monoclinic Cd₄Ni₃ in C2/m, #12; PBE; enthalpy of formation 0.10 eV per atom
trigonal Ge₃Si₄Sn in P3m1, #156; r²SCAN (remark: doubtful: it includes the strain energy of another functional's geometry); enthalpy of formation 0.09 eV per atom
rhombohedral AuFe in R-3m, #166; PBE; enthalpy of formation 0.24 eV per atom
tetragonal CdS₂Zn in P4/mmm, #123; PBEsol; enthalpy of formation -0.48 eV per atom
hexagonal AuCo₂Sn in P-6m2, #187; PBE (remark: doubtful: it includes the strain energy of another functional's geometry); enthalpy of formation 0.27 eV per atom
monoclinic NTiW in Cm, #8; LAK (remark: doubtful: it includes the strain energy of another functional's geometry); enthalpy of formation -0.82 eV per atom
trigonal C₆HfSi₅ in P3m1, #156; r2SCAN+rVV10; enthalpy of formation -0.25 eV per atom
rhombohedral GaSbSeTe₂ in R3m, #160; PET-OMAD-S (machine-learned potential) (remark: doubtful: it includes the strain energy of another functional's geometry); enthalpy of formation -0.20 eV per atom
orthorhombic As₂In₄PSb in Pmm2, #25; LDA (remark: doubtful: it includes the strain energy of another functional's geometry); enthalpy of formation -0.16 eV per atom
cubic BaLiLuO₆Te in F-43m, #216; PBE (remark: doubtful); enthalpy of formation -2.07 eV per atom
orthorhombic C₃GePb₄ in Amm2, #38; PBE; enthalpy of formation 1.27 eV per atom
SmCr2GeC in Cmcm; PBE; enthalpy of formation -0.26 eV per atom
monoclinic As₃Ga₅PSb in Cm, #8; revPBE (remark: doubtful: it includes the strain energy of another functional's geometry); enthalpy of formation -0.29 eV per atom
CaPbTi2O6 in Pmm2; PBEsol (remark: doubtful: it includes the strain energy of another functional's geometry); enthalpy of formation -2.76 eV per atom
orthorhombic Al₈Pt₃Ti in C222, #21; PET-OMat-S (machine-learned potential); enthalpy of formation -0.50 eV per atom
tetragonal AlN₄Sc₂Y in P4/mmm, #123; r²SCAN; enthalpy of formation -1.82 eV per atom